Simulation summary

| compound | space group | system | theory | result |
|---|---|---|---|---|
| TaRb₂SI₅ | I4mm | cell parameters taken from Rb₂TaSBr₅ | r2SCAN meta-GGA | theoretical smallest valence-to-conduction band gap at the same k-point 0.727 eV |
| CaF2-type nickel disilicide | - | +3.6% biaxial strain parallel to (111) | GGA-PBEsol | theoretical E_gap 0.00 eV |